- PbZrBa2O6 (No. 225): PBE formation energy -2.49 eV atom⁻¹
- InLiAsCl (No. 160): RPBE theoretical band gap 1.13 eV